{"formula": "Ba2GaSbS5", "sg": "Pnma", "xc": "r2SCAN+rVV10", "Ba a-axis RMS displacement at 298 K [Å]": 0.112, "square root of the b-axis mean-square displacement of Ba at 298 K [Å]": 0.103, "Ba c-axis RMS displacement at 298 K [Å]": 0.114, "Ga a-axis RMS displacement at 298 K [Å]": 0.101, "square root of the b-axis mean-square displacement of Ga at 298 K [Å]": 0.104, "Ga c-axis RMS displacement at 298 K [Å]": 0.099}
{"formula": "LiSrFeF6", "sg": "P21/c", "xc": "r2SCAN+U", "Fe a-axis RMS displacement at 298 K [Å]": 0.083, "square root of the b-axis mean-square displacement of Fe at 298 K [Å]": 0.089, "Fe c-axis RMS displacement at 298 K [Å]": 0.094, "F a-axis RMS displacement at 298 K [Å]": 0.118, "square root of the b-axis mean-square displacement of F at 298 K [Å]": 0.118, "F c-axis RMS displacement at 298 K [Å]": 0.130}
{"formula": "NiPdV2O8", "sg": "P-3m1", "xc": "r2SCAN+U", "O c-axis RMS displacement at 298 K [Å]": 0.089, "rms thermal displacement of O atoms normal to the c axis at 298 K [Å]": 0.091}
{"formula": "BiGeSbO6", "sg": "P312", "xc": "r2SCAN meta-GGA", "Bi c-axis RMS displacement at 298 K [Å]": 0.075, "rms thermal displacement of Bi atoms normal to the c axis at 298 K [Å]": 0.079, "Ge c-axis RMS displacement at 298 K [Å]": 0.072, "rms thermal displacement of Ge atoms normal to the c axis at 298 K [Å]": 0.058, "Sb c-axis RMS displacement at 298 K [Å]": 0.067, "rms thermal displacement of Sb atoms normal to the c axis at 298 K [Å]": 0.055}
{"formula": "Ca6Ni5O15", "sg": "P21", "xc": "r2SCAN+U", "Ca a-axis RMS displacement at 298 K [Å]": 0.086, "square root of the b-axis mean-square displacement of Ca at 298 K [Å]": 0.079, "Ca c-axis RMS displacement at 298 K [Å]": 0.091, "Ni a-axis RMS displacement at 298 K [Å]": 0.063, "square root of the b-axis mean-square displacement of Ni at 298 K [Å]": 0.064, "Ni c-axis RMS displacement at 298 K [Å]": 0.063}
{"formula": "Ba2ScHO3", "sg": "I4mm", "xc": "r2SCAN meta-GGA", "H c-axis RMS displacement at 298 K [Å]": 0.151, "rms thermal displacement of H atoms normal to the c axis at 298 K [Å]": 0.180}
{"formula": "Ba3P14", "sg": "P21/c", "xc": "r2SCAN meta-GGA", "Ba a-axis RMS displacement at 298 K [Å]": 0.137, "square root of the b-axis mean-square displacement of Ba at 298 K [Å]": 0.130, "Ba c-axis RMS displacement at 298 K [Å]": 0.128, "P a-axis RMS displacement at 298 K [Å]": 0.131, "square root of the b-axis mean-square displacement of P at 298 K [Å]": 0.132, "P c-axis RMS displacement at 298 K [Å]": 0.140}
{"formula": "Ca3HfZr2N6", "sg": "C2/m", "xc": "r2SCAN meta-GGA", "Zr a-axis RMS displacement at 298 K [Å]": 0.059, "square root of the b-axis mean-square displacement of Zr at 298 K [Å]": 0.059, "Zr c-axis RMS displacement at 298 K [Å]": 0.060, "N a-axis RMS displacement at 298 K [Å]": 0.065, "square root of the b-axis mean-square displacement of N at 298 K [Å]": 0.066, "N c-axis RMS displacement at 298 K [Å]": 0.065}
{"formula": "MgFeTi4O10", "sg": "Amm2", "xc": "r2SCAN+U", "Ti a-axis RMS displacement at 298 K [Å]": 0.068, "square root of the b-axis mean-square displacement of Ti at 298 K [Å]": 0.060, "Ti c-axis RMS displacement at 298 K [Å]": 0.066, "O a-axis RMS displacement at 298 K [Å]": 0.075, "square root of the b-axis mean-square displacement of O at 298 K [Å]": 0.090, "O c-axis RMS displacement at 298 K [Å]": 0.076}
{"formula": "LaPaN2Te", "sg": "I4mm", "xc": "r2SCAN meta-GGA", "La c-axis RMS displacement at 298 K [Å]": 0.074, "rms thermal displacement of La atoms normal to the c axis at 298 K [Å]": 0.070, "Pa c-axis RMS displacement at 298 K [Å]": 0.074, "rms thermal displacement of Pa atoms normal to the c axis at 298 K [Å]": 0.063, "N c-axis RMS displacement at 298 K [Å]": 0.092, "rms thermal displacement of N atoms normal to the c axis at 298 K [Å]": 0.073}
{"formula": "Mg2CoTa2O8", "sg": "C2/c", "xc": "r2SCAN+U", "Mg a-axis RMS displacement at 298 K [Å]": 0.086, "square root of the b-axis mean-square displacement of Mg at 298 K [Å]": 0.071, "Mg c-axis RMS displacement at 298 K [Å]": 0.070, "Co a-axis RMS displacement at 298 K [Å]": 0.080, "square root of the b-axis mean-square displacement of Co at 298 K [Å]": 0.072, "Co c-axis RMS displacement at 298 K [Å]": 0.069}
{"formula": "CsCrO3Cl", "sg": "Pnma", "xc": "r2SCAN meta-GGA", "Cs a-axis RMS displacement at 298 K [Å]": 0.175, "square root of the b-axis mean-square displacement of Cs at 298 K [Å]": 0.174, "Cs c-axis RMS displacement at 298 K [Å]": 0.165, "Cr a-axis RMS displacement at 298 K [Å]": 0.149, "square root of the b-axis mean-square displacement of Cr at 298 K [Å]": 0.158, "Cr c-axis RMS displacement at 298 K [Å]": 0.154}
{"formula": "ZnMoO4", "sg": "P-1", "xc": "r2SCAN meta-GGA", "Zn a-axis RMS displacement at 298 K [Å]": 0.091, "square root of the b-axis mean-square displacement of Zn at 298 K [Å]": 0.092, "Zn c-axis RMS displacement at 298 K [Å]": 0.097, "Mo a-axis RMS displacement at 298 K [Å]": 0.080, "square root of the b-axis mean-square displacement of Mo at 298 K [Å]": 0.086, "Mo c-axis RMS displacement at 298 K [Å]": 0.086}
{"formula": "Sr2Zn2O2SeS", "sg": "P3m1", "xc": "r2SCAN meta-GGA", "Se c-axis RMS displacement at 298 K [Å]": 0.100, "rms thermal displacement of Se atoms normal to the c axis at 298 K [Å]": 0.091, "S c-axis RMS displacement at 298 K [Å]": 0.100, "rms thermal displacement of S atoms normal to the c axis at 298 K [Å]": 0.089}
{"formula": "M-type LuTaO4", "xc": "r2SCAN meta-GGA", "Lu a-axis RMS displacement at 298 K [Å]": 0.063, "square root of the b-axis mean-square displacement of Lu at 298 K [Å]": 0.062, "Lu c-axis RMS displacement at 298 K [Å]": 0.064, "Ta a-axis RMS displacement at 298 K [Å]": 0.057, "square root of the b-axis mean-square displacement of Ta at 298 K [Å]": 0.060, "Ta c-axis RMS displacement at 298 K [Å]": 0.052}
{"formula": "ordered Mg0.5Zn0.5SiO3", "sg": "C2/c", "xc": "r2SCAN meta-GGA", "Mg a-axis RMS displacement at 298 K [Å]": 0.083, "square root of the b-axis mean-square displacement of Mg at 298 K [Å]": 0.083, "Mg c-axis RMS displacement at 298 K [Å]": 0.069, "Zn a-axis RMS displacement at 298 K [Å]": 0.089, "square root of the b-axis mean-square displacement of Zn at 298 K [Å]": 0.084, "Zn c-axis RMS displacement at 298 K [Å]": 0.074}
{"formula": "Ba3NiON2", "sg": "P4/mmm", "xc": "r2SCAN meta-GGA", "N c-axis RMS displacement at 298 K [Å]": 0.098, "rms thermal displacement of N atoms normal to the c axis at 298 K [Å]": 0.113}
{"formula": "demartinite (K2SiF6)", "xc": "r2SCAN meta-GGA", "K c-axis RMS displacement at 298 K [Å]": 0.144, "rms thermal displacement of K atoms normal to the c axis at 298 K [Å]": 0.131, "Si c-axis RMS displacement at 298 K [Å]": 0.112, "rms thermal displacement of Si atoms normal to the c axis at 298 K [Å]": 0.106, "F c-axis RMS displacement at 298 K [Å]": 0.146, "rms thermal displacement of F atoms normal to the c axis at 298 K [Å]": 0.139}
{"formula": "lambda-WFe2", "xc": "r2SCAN meta-GGA", "W c-axis RMS displacement at 298 K [Å]": 0.061, "rms thermal displacement of W atoms normal to the c axis at 298 K [Å]": 0.060, "Fe c-axis RMS displacement at 298 K [Å]": 0.058, "rms thermal displacement of Fe atoms normal to the c axis at 298 K [Å]": 0.058}
{"formula": "Ca2Cu2Ga", "sg": "Immm", "xc": "r2SCAN meta-GGA", "Ca a-axis RMS displacement at 298 K [Å]": 0.111, "square root of the b-axis mean-square displacement of Ca at 298 K [Å]": 0.103, "Ca c-axis RMS displacement at 298 K [Å]": 0.106, "Cu a-axis RMS displacement at 298 K [Å]": 0.099, "square root of the b-axis mean-square displacement of Cu at 298 K [Å]": 0.118, "Cu c-axis RMS displacement at 298 K [Å]": 0.107}
{"formula": "BaV10O15", "sg": "Cmce", "xc": "r2SCAN+U", "Ba a-axis RMS displacement at 298 K [Å]": 0.097, "square root of the b-axis mean-square displacement of Ba at 298 K [Å]": 0.094, "Ba c-axis RMS displacement at 298 K [Å]": 0.092, "V a-axis RMS displacement at 298 K [Å]": 0.059, "square root of the b-axis mean-square displacement of V at 298 K [Å]": 0.059, "V c-axis RMS displacement at 298 K [Å]": 0.058}
{"formula": "M'-type ErTaO4", "xc": "r2SCAN meta-GGA", "O a-axis RMS displacement at 298 K [Å]": 0.074, "square root of the b-axis mean-square displacement of O at 298 K [Å]": 0.076, "O c-axis RMS displacement at 298 K [Å]": 0.076}
{"formula": "KNaO", "sg": "P4/nmm", "xc": "r2SCAN meta-GGA", "K c-axis RMS displacement at 298 K [Å]": 0.127, "rms thermal displacement of K atoms normal to the c axis at 298 K [Å]": 0.170, "Na c-axis RMS displacement at 298 K [Å]": 0.127, "rms thermal displacement of Na atoms normal to the c axis at 298 K [Å]": 0.108, "O c-axis RMS displacement at 298 K [Å]": 0.110, "rms thermal displacement of O atoms normal to the c axis at 298 K [Å]": 0.113}
{"formula": "ordered Hf0.5Zr0.5O2", "sg": "I41md", "xc": "r2SCAN meta-GGA", "Hf c-axis RMS displacement at 298 K [Å]": 0.052, "rms thermal displacement of Hf atoms normal to the c axis at 298 K [Å]": 0.063, "Zr c-axis RMS displacement at 298 K [Å]": 0.054, "rms thermal displacement of Zr atoms normal to the c axis at 298 K [Å]": 0.067, "O c-axis RMS displacement at 298 K [Å]": 0.067, "rms thermal displacement of O atoms normal to the c axis at 298 K [Å]": 0.079}
{"formula": "KGd(CO3)2", "sg": "C2/c", "xc": "r2SCAN meta-GGA", "C a-axis RMS displacement at 298 K [Å]": 0.100, "square root of the b-axis mean-square displacement of C at 298 K [Å]": 0.098, "C c-axis RMS displacement at 298 K [Å]": 0.109, "O a-axis RMS displacement at 298 K [Å]": 0.136, "square root of the b-axis mean-square displacement of O at 298 K [Å]": 0.126, "O c-axis RMS displacement at 298 K [Å]": 0.147}
{"formula": "ordered Cd0.5Zn0.5SnAs2", "sg": "I-4", "xc": "r2SCAN+rVV10", "Cd c-axis RMS displacement at 298 K [Å]": 0.127, "rms thermal displacement of Cd atoms normal to the c axis at 298 K [Å]": 0.124, "Zn c-axis RMS displacement at 298 K [Å]": 0.119, "rms thermal displacement of Zn atoms normal to the c axis at 298 K [Å]": 0.120, "Sn c-axis RMS displacement at 298 K [Å]": 0.099, "rms thermal displacement of Sn atoms normal to the c axis at 298 K [Å]": 0.102}
{"formula": "ScGa7N8", "sg": "Cm", "xc": "r2SCAN meta-GGA", "Sc a-axis RMS displacement at 298 K [Å]": 0.067, "square root of the b-axis mean-square displacement of Sc at 298 K [Å]": 0.062, "Sc c-axis RMS displacement at 298 K [Å]": 0.064, "Ga a-axis RMS displacement at 298 K [Å]": 0.061, "square root of the b-axis mean-square displacement of Ga at 298 K [Å]": 0.060, "Ga c-axis RMS displacement at 298 K [Å]": 0.060}
{"formula": "LuSF", "sg": "R-3m", "xc": "r2SCAN meta-GGA", "Lu c-axis RMS displacement at 298 K [Å]": 0.087, "rms thermal displacement of Lu atoms normal to the c axis at 298 K [Å]": 0.077, "S c-axis RMS displacement at 298 K [Å]": 0.076, "rms thermal displacement of S atoms normal to the c axis at 298 K [Å]": 0.089, "F c-axis RMS displacement at 298 K [Å]": 0.133, "rms thermal displacement of F atoms normal to the c axis at 298 K [Å]": 0.087}
{"formula": "AgMg2AlSe4", "sg": "I-42m", "xc": "r2SCAN+rVV10", "Ag c-axis RMS displacement at 298 K [Å]": 0.185, "rms thermal displacement of Ag atoms normal to the c axis at 298 K [Å]": 0.164, "Mg c-axis RMS displacement at 298 K [Å]": 0.130, "rms thermal displacement of Mg atoms normal to the c axis at 298 K [Å]": 0.125, "Al c-axis RMS displacement at 298 K [Å]": 0.107, "rms thermal displacement of Al atoms normal to the c axis at 298 K [Å]": 0.110}
{"formula": "SrNi2Si", "sg": "Pmmn", "xc": "r2SCAN meta-GGA", "Sr a-axis RMS displacement at 298 K [Å]": 0.108, "square root of the b-axis mean-square displacement of Sr at 298 K [Å]": 0.113, "Sr c-axis RMS displacement at 298 K [Å]": 0.098, "Ni a-axis RMS displacement at 298 K [Å]": 0.076, "square root of the b-axis mean-square displacement of Ni at 298 K [Å]": 0.078, "Ni c-axis RMS displacement at 298 K [Å]": 0.102}
{"formula": "CuGaI4", "sg": "I-4", "xc": "r2SCAN+rVV10", "Cu c-axis RMS displacement at 298 K [Å]": 0.165, "rms thermal displacement of Cu atoms normal to the c axis at 298 K [Å]": 0.172, "Ga c-axis RMS displacement at 298 K [Å]": 0.131, "rms thermal displacement of Ga atoms normal to the c axis at 298 K [Å]": 0.143, "I c-axis RMS displacement at 298 K [Å]": 0.156, "rms thermal displacement of I atoms normal to the c axis at 298 K [Å]": 0.153}
{"formula": "Mn3Cr3O8", "sg": "C2/m", "xc": "r2SCAN+U", "Mn a-axis RMS displacement at 298 K [Å]": 0.070, "square root of the b-axis mean-square displacement of Mn at 298 K [Å]": 0.071, "Mn c-axis RMS displacement at 298 K [Å]": 0.068, "Cr a-axis RMS displacement at 298 K [Å]": 0.061, "square root of the b-axis mean-square displacement of Cr at 298 K [Å]": 0.061, "Cr c-axis RMS displacement at 298 K [Å]": 0.060}